DFT results

When C8H6Br2Cl2CuN4 (P21/c) is calculated with r²SCAN+rVV10, the dNN(C–H) is 1.08 angstrom, the dNN(C–N) is 1.32 angstrom, the dNN(C–Cl) is 1.73 angstrom, the dNN(Cu–N) is 2.03 angstrom and the dNN(Cu–Br) is 2.42 angstrom.
When RbCa2NpBr8 (P2/m) is calculated with r²SCAN+rVV10, the dNN(Ca–Br) is 2.85 angstrom, the dNN(Np–Br) is 2.87 angstrom and the dNN(Rb–Br) is 3.23 angstrom.
We ran DFT (r2SCAN) on Ru5Si3 (Cm) and found that its dNN(Ru–Si) is 2.34 angstrom.
We ran r²SCAN+U on Fe2O(CO3)2 (P321) and found that its dNN(C–O) is 1.28 angstrom and its dNN(Fe–O) is 1.76 angstrom.
We ran r²SCAN+U on KMnNpCl6 (P-31c) and found that its dNN(Mn–Cl) is 2.56 angstrom, its dNN(Np–Cl) is 2.77 angstrom and its dNN(K–Cl) is 3.15 angstrom.
We ran DFT (r2SCAN) on GdFeSi (P4/nmm) and found that its dNN(Fe–Si) is 2.43 angstrom and its dNN(Gd–Si) is 2.94 angstrom.
When Ti2AgAl (P4/mmm) is calculated with DFT (r2SCAN), the dNN(Ti–Al) is 2.82 angstrom and the NN Ag–Ag separation is 2.85 angstrom.
When BiMnO2Cl (P21/m) is calculated with r²SCAN+U+rVV10, the dNN(Mn–O) is 2.11 angstrom, the dNN(Bi–O) is 2.12 angstrom and the dNN(Mn–Cl) is 2.46 angstrom.